wurtzite beryllium monoxide, P substituting for Be, N_defect = 1e20 cm^-3, charge state +1, free-carrier scattering omitted
functional: r²SCAN + T-matrix and Boltzmann transport
remark: this method missed its lab check on dopants that give free carriers; the defect's scattering is probably a little low
average defect scattering rate of 3 THz phonons from the force-constant difference alone: 52 ns⁻¹
average defect scattering rate of 4 THz phonons from the force-constant difference alone: 290 ns⁻¹
average defect scattering rate of 6 THz phonons from the force-constant difference alone: 99 ns⁻¹
average defect scattering rate of 8 THz phonons from the force-constant difference alone: 110 ns⁻¹
average defect scattering rate of 12 THz phonons from the force-constant difference alone: 150 ns⁻¹
average defect scattering rate of 16 THz phonons from the force-constant difference alone: 180 ns⁻¹

β-Ga2O3 (C2/m), interstitial As, charge +5, no free-carrier scattering, 1e20 defects/cm³
functional: r²SCAN + T-matrix and Boltzmann transport
remark: this method missed its lab check on dopants that give free carriers; the defect's scattering is probably a little low
average defect scattering rate of 1.5 THz phonons from the force-constant difference alone: 19 ns⁻¹
average defect scattering rate of 2 THz phonons from the force-constant difference alone: 120 ns⁻¹
average defect scattering rate of 3 THz phonons from the force-constant difference alone: 250 ns⁻¹
average defect scattering rate of 4 THz phonons from the force-constant difference alone: 250 ns⁻¹
average defect scattering rate of 6 THz phonons from the force-constant difference alone: 300 ns⁻¹

B4 zinc monoxide, Sr substituting for Zn, defect conc. 1E20/cm³, charge 0
functional: r²SCAN + T-matrix and Boltzmann transport
remark: this method missed its lab check
average defect scattering rate of 1.5 THz phonons from the force-constant difference alone: 19 ns⁻¹
average defect scattering rate of 2 THz phonons from the force-constant difference alone: 110 ns⁻¹
average defect scattering rate of 3 THz phonons from the force-constant difference alone: 49 ns⁻¹
average defect scattering rate of 4 THz phonons from the force-constant difference alone: 26 ns⁻¹

4H-carborundum, Cd substituting for C, 4H phase, C h-site, charge q = 0, 2 unpaired spins, defect density 1e20 cm⁻³
functional: PBEsol (partly with r²SCAN force constants) + T-matrix and Boltzmann transport
remark: the same calculation in r2SCAN missed its lab check; leaves out scattering by the defect's spin or reorientation; from a small supercell, whose images affect the defect strongly
average defect scattering rate of 2 THz phonons from the force-constant difference alone: 0.88 ns⁻¹
average defect scattering rate of 3 THz phonons from the force-constant difference alone: 6.0 ns⁻¹
average defect scattering rate of 4 THz phonons from the force-constant difference alone: 77 ns⁻¹
average defect scattering rate of 6 THz phonons from the force-constant difference alone: 170 ns⁻¹
average defect scattering rate of 8 THz phonons from the force-constant difference alone: 180 ns⁻¹
average defect scattering rate of 12 THz phonons from the force-constant difference alone: 160 ns⁻¹

zincblende aluminum monophosphide (F-43m, #216), Ta substituting for Al, N_defect = 1e20 cm^-3, charge state +2, free-carrier scattering omitted
functional: PBEsol (partly with r²SCAN force constants) + T-matrix and Boltzmann transport
remark: the same calculation in r2SCAN missed its lab check on dopants that give free carriers; the defect's scattering is probably a little low; from a small supercell, whose images affect the defect strongly
average defect scattering rate of 1 THz phonons from the force-constant difference alone: 0.27 ns⁻¹
average defect scattering rate of 1.5 THz phonons from the force-constant difference alone: 1.6 ns⁻¹
average defect scattering rate of 2 THz phonons from the force-constant difference alone: 6.1 ns⁻¹
average defect scattering rate of 3 THz phonons from the force-constant difference alone: 59 ns⁻¹
average defect scattering rate of 4 THz phonons from the force-constant difference alone: 85 ns⁻¹
average defect scattering rate of 6 THz phonons from the force-constant difference alone: 64 ns⁻¹

wurtzite aluminium nitride (P63mc, #186), interstitial Fe, q = +3, 1 unpaired spin, defect density 1e20 cm⁻³, without phonon-carrier scattering
functional: HSE06 (partly with r²SCAN force constants) + T-matrix and Boltzmann transport
remark: the same calculation in r2SCAN missed its lab check on dopants that give free carriers; the defect's scattering is probably a little low; leaves out scattering by the defect's spin or reorientation
average defect scattering rate of 2 THz phonons from the force-constant difference alone: 0.24 ns⁻¹
average defect scattering rate of 3 THz phonons from the force-constant difference alone: 1.4 ns⁻¹
average defect scattering rate of 4 THz phonons from the force-constant difference alone: 5.1 ns⁻¹
average defect scattering rate of 6 THz phonons from the force-constant difference alone: 140 ns⁻¹
average defect scattering rate of 8 THz phonons from the force-constant difference alone: 130 ns⁻¹
average defect scattering rate of 12 THz phonons from the force-constant difference alone: 210 ns⁻¹

diamond cubic Si (Fd-3m), Ba on Si's site, charge +1, 1 unpaired electron, Ba relaxed off the site, no free-carrier scattering, 1e20 defects/cm³
functional: HSE06 (partly with r²SCAN force constants) + T-matrix and Boltzmann transport
remark: the same calculation in r2SCAN missed its lab check on dopants that give free carriers; leaves out scattering by the defect's spin or reorientation; from a small supercell, whose images affect the defect strongly; rough, as an atom is too loosely held to be harmonic
average defect scattering rate of 1 THz phonons from the force-constant difference alone: 190 ns⁻¹
average defect scattering rate of 1.5 THz phonons from the force-constant difference alone: 4.3 ns⁻¹
average defect scattering rate of 2 THz phonons from the force-constant difference alone: 30 ns⁻¹
average defect scattering rate of 3 THz phonons from the force-constant difference alone: 160 ns⁻¹
average defect scattering rate of 4 THz phonons from the force-constant difference alone: 210 ns⁻¹
average defect scattering rate of 6 THz phonons from the force-constant difference alone: 180 ns⁻¹

monoclinic hafnium(IV) oxide, As substituting for O, threefold-coordinated O site, charge state +5, As relaxed off-site into an interstitial–vacancy-like configuration, free-carrier scattering neglected, defect concentration 1×10²⁰ cm⁻³
functional: r²SCAN + T-matrix and Boltzmann transport
remark: this method missed its lab check on dopants that give free carriers; the defect's scattering is probably a little low; the host's anharmonic force constants fit less well than usual
average defect scattering rate of 1.5 THz phonons from the force-constant difference alone: 19 ns⁻¹
average defect scattering rate of 2 THz phonons from the force-constant difference alone: 120 ns⁻¹
average defect scattering rate of 3 THz phonons from the force-constant difference alone: 140 ns⁻¹
average defect scattering rate of 4 THz phonons from the force-constant difference alone: 160 ns⁻¹
average defect scattering rate of 6 THz phonons from the force-constant difference alone: 190 ns⁻¹
average defect scattering rate of 8 THz phonons from the force-constant difference alone: 190 ns⁻¹

zincblende boron monophosphide (F-43m, #216), interstitial Co, q = +1, S = 2/2, without phonon–carrier scattering, n_def = 1×10²⁰ cm⁻³
functional: HSE06 (partly with r²SCAN force constants) + T-matrix and Boltzmann transport
remark: the same calculation in r2SCAN missed its lab check on dopants that give free carriers; leaves out scattering by the defect's spin or reorientation; from a small supercell, whose images affect the defect strongly
average defect scattering rate of 1.5 THz phonons from the force-constant difference alone: 0.012 ns⁻¹
average defect scattering rate of 2 THz phonons from the force-constant difference alone: 0.038 ns⁻¹
average defect scattering rate of 3 THz phonons from the force-constant difference alone: 0.20 ns⁻¹
average defect scattering rate of 4 THz phonons from the force-constant difference alone: 0.72 ns⁻¹
average defect scattering rate of 6 THz phonons from the force-constant difference alone: 6.9 ns⁻¹
average defect scattering rate of 8 THz phonons from the force-constant difference alone: 45 ns⁻¹

rutile GeO2 (P42/mnm), interstitial B, charge +3, no free-carrier scattering, 1e20 defects/cm³
functional: HSE06 (partly with r²SCAN force constants) + T-matrix and Boltzmann transport
remark: the same calculation in r2SCAN missed its lab check on dopants that give free carriers; the defect's scattering is probably a little low
average defect scattering rate of 1.5 THz phonons from the force-constant difference alone: 0.82 ns⁻¹
average defect scattering rate of 2 THz phonons from the force-constant difference alone: 2.7 ns⁻¹
average defect scattering rate of 3 THz phonons from the force-constant difference alone: 17 ns⁻¹
average defect scattering rate of 4 THz phonons from the force-constant difference alone: 78 ns⁻¹
average defect scattering rate of 6 THz phonons from the force-constant difference alone: 110 ns⁻¹
average defect scattering rate of 8 THz phonons from the force-constant difference alone: 120 ns⁻¹

IGZO (ZnInGaO4) (R3m, #160), Ge substituting for Ga, ordered host, 1×10²⁰ defects per cm³ in charge state +1, excluding free-carrier scattering
functional: r²SCAN + T-matrix and Boltzmann transport
remark: this method missed its lab check on dopants that give free carriers; the defect's scattering is probably a little low; the real, disordered material conducts heat much less well
average defect scattering rate of 1.5 THz phonons from the force-constant difference alone: 0.15 ns⁻¹

β-trisilicon tetranitride, H substituting for N, Wyckoff 2c N site on the threefold axis, charge state -2, H displaced off the site like an interstitial next to a vacancy, without free-carrier scattering, defect density 1×10^20 cm^-3
functional: HSE06 (partly with r²SCAN force constants) + T-matrix and Boltzmann transport
remark: the same calculation in r2SCAN missed its lab check on dopants that give free carriers; the defect's scattering is probably a little low; this method makes the pure crystal's conductivity far too high; rough, as an atom is too loosely held to be harmonic
average defect scattering rate of 2 THz phonons from the force-constant difference alone: 1.7 ns⁻¹
average defect scattering rate of 3 THz phonons from the force-constant difference alone: 22 ns⁻¹
average defect scattering rate of 4 THz phonons from the force-constant difference alone: 170 ns⁻¹
average defect scattering rate of 6 THz phonons from the force-constant difference alone: 110 ns⁻¹
average defect scattering rate of 8 THz phonons from the force-constant difference alone: 140 ns⁻¹
average defect scattering rate of 12 THz phonons from the force-constant difference alone: 140 ns⁻¹

zincblende GeSi, Ir substituting for Ge, ordered structure, neutral charge state with 1 unpaired electron, defect concentration 1×10²⁰ cm⁻³
functional: PBEsol (partly with r²SCAN force constants) + T-matrix and Boltzmann transport
remark: the same calculation in r2SCAN missed its lab check; leaves out scattering by the defect's spin or reorientation; from a small supercell, whose images affect the defect strongly; the real, disordered material conducts heat much less well
average defect scattering rate of 0.5 THz phonons from the force-constant difference alone: 0.12 ns⁻¹
average defect scattering rate of 1 THz phonons from the force-constant difference alone: 2.7 ns⁻¹
average defect scattering rate of 1.5 THz phonons from the force-constant difference alone: 37 ns⁻¹
average defect scattering rate of 2 THz phonons from the force-constant difference alone: 140 ns⁻¹
average defect scattering rate of 3 THz phonons from the force-constant difference alone: 63 ns⁻¹
average defect scattering rate of 4 THz phonons from the force-constant difference alone: 57 ns⁻¹

ZB indium monophosphide, interstitial Ni, q = +1, 1 unpaired spin, defect density 1e20 cm⁻³, without phonon-carrier scattering
functional: r²SCAN + T-matrix and Boltzmann transport
remark: this method missed its lab check on dopants that give free carriers; the defect's scattering is probably a little low; leaves out scattering by the defect's spin or reorientation
average defect scattering rate of 0.5 THz phonons from the force-constant difference alone: 0.025 ns⁻¹
average defect scattering rate of 1 THz phonons from the force-constant difference alone: 0.86 ns⁻¹
average defect scattering rate of 1.5 THz phonons from the force-constant difference alone: 18 ns⁻¹
average defect scattering rate of 2 THz phonons from the force-constant difference alone: 49 ns⁻¹
average defect scattering rate of 3 THz phonons from the force-constant difference alone: 37 ns⁻¹

zincblende indium monoarsenide, Br substituting for As, N_defect = 1e20 cm^-3, charge state +2, free-carrier scattering omitted
functional: PBEsol (partly with r²SCAN force constants) + T-matrix and Boltzmann transport
remark: the same calculation in r2SCAN missed its lab check on dopants that give free carriers; the defect's scattering is probably a little low; the host's gap nearly or wholly closes in this functional
average defect scattering rate of 0.5 THz phonons from the force-constant difference alone: 0.20 ns⁻¹
average defect scattering rate of 1 THz phonons from the force-constant difference alone: 9.6 ns⁻¹
average defect scattering rate of 1.5 THz phonons from the force-constant difference alone: 44 ns⁻¹
average defect scattering rate of 2 THz phonons from the force-constant difference alone: 27 ns⁻¹

alpha-gallium mononitride, Mn substituting for Ga, q = +2, S = 2/2, without phonon–carrier scattering, n_def = 1×10²⁰ cm⁻³
functional: r²SCAN + T-matrix and Boltzmann transport
remark: this method missed its lab check on dopants that give free carriers; the defect's scattering is probably a little low; leaves out scattering by the defect's spin or reorientation; the change in the bonds probably reaches beyond the atoms calculated
average defect scattering rate of 1 THz phonons from the force-constant difference alone: 0.012 ns⁻¹
average defect scattering rate of 1.5 THz phonons from the force-constant difference alone: 0.073 ns⁻¹
average defect scattering rate of 2 THz phonons from the force-constant difference alone: 0.28 ns⁻¹
average defect scattering rate of 3 THz phonons from the force-constant difference alone: 2.1 ns⁻¹
average defect scattering rate of 4 THz phonons from the force-constant difference alone: 13 ns⁻¹
average defect scattering rate of 6 THz phonons from the force-constant difference alone: 50 ns⁻¹